At the r2SCAN+rVV10 level, C14 Laves phase HfMn2 shows a spin moment of Hf of 0.21 μB and a spin moment of Mn of 3.10 μB.

According to rev-vdW-DF2, C15 HfZn2 has a spin moment of Hf of 0.35 μB.

According to r2SCAN+rVV10, B2 CoHf has a spin moment of Hf of 0.18 μB and a spin moment of Co of 1.42 μB.